Crystal  Space group  System  Theory  Remark  Maximum zone-center phonon frequency (no LO-TO splitting) [cm⁻¹]  observed
Al2GaPAs2  Imm2  -  GGA-PBEsol  without LO-TO splitting  424  -
Ta₅Cr₂  C2/m  -  MACE-MPA-0 (machine-learned potential)  without LO-TO splitting  240  -
ZrRhAl5  P4/mmm  -  SevenNet-l3i5 (machine-learned potential)  without LO-TO splitting  332  -
AgCu7  Fm-3m  -  MACE-MPA-0 (machine-learned potential)  without LO-TO splitting  244  -
YSc₂Ge₄  Immm  -  GGA-PBEsol  without LO-TO splitting  270  -
Pt₅Ni₄Cu  P4/mmm  -  PET-OMat-S (machine-learned potential)  without LO-TO splitting  235  -
CFN  I4mm  external pressure of 4 GPa  r2SCAN+D3(BJ)  without LO-TO splitting  2375  -
Si  Ia-3  -  r²SCAN  without LO-TO splitting  454  Si (Fd-3m): highest zone-centre phonon = 520 cm⁻¹ (Raman scattering)
Sc₃VC₂P₂  P-3m1  -  PET-MAD-S 1.6 (machine-learned potential)  without LO-TO splitting  584  -
Na₂PbHfSe₄  P2/m  -  PET-OMat-S (machine-learned potential)  without LO-TO splitting  182  -
Mn4CoGe  Cmmm  -  MACE-MPA-0 (machine-learned potential)  without LO-TO splitting  225  -
Ag₂AlH₅  P4/mmm  -  SevenNet-l3i5 (machine-learned potential)  without LO-TO splitting  2154  -
Al₄Ni₃Ag  P-4m2  -  MACE-MPA-0 (machine-learned potential)  without LO-TO splitting  392  -
V3PtN  Pm-3m  -  MACE-MPA-0 (machine-learned potential)  without LO-TO splitting  498  -
La₂N₃  P-3m1  -  PET-OMat-S (machine-learned potential)  without LO-TO splitting  344  -
MgZn₅S₆  P3m1  -  GGA-PBEsol  without LO-TO splitting  400  -
Hf2MnPt9  I4/mmm  -  PET-OMat-S (machine-learned potential)  not the ground state; without LO-TO splitting  266  -
HfV₂C  Cmcm  -  MACE-MPA-0 (machine-learned potential)  without LO-TO splitting  407  -
SrScIr2Ga2  P-3m1  -  vdW-DF2  without LO-TO splitting  205  -
CaNi₂Al  P4/mmm  -  HSE  without LO-TO splitting  275  -
Sr₂OsZnO₆  C2/m  -  CHGNet 0.3.0 (machine-learned potential)  without LO-TO splitting  707  -
CaGeSe2  Fd-3m  -  GGA-PBEsol  without LO-TO splitting  234  -
ordered NiCd₀.₅Zn₀.₅Se₂  I-42m  -  PET-OMat-S (machine-learned potential)  without LO-TO splitting  249  -
Co₄Ag₃  I4/mmm  -  PET-OMat-S (machine-learned potential)  without LO-TO splitting  244  -